Computed values

Sr2CuF6 (Cmce) | PBE | net spin moment: 0.11 Bohr magnetons per atom
SBr4 (P-43m) | r2SCAN+D4 | net spin moment: 0.00 Bohr magnetons per atom
Pt2HfMgSb2 (I-42d) | optB86b-vdW | net spin moment: 0.00 Bohr magnetons per atom
TcLi2Cl6 (R-3) | r2SCAN+rVV10 | net spin moment: 0.00 Bohr magnetons per atom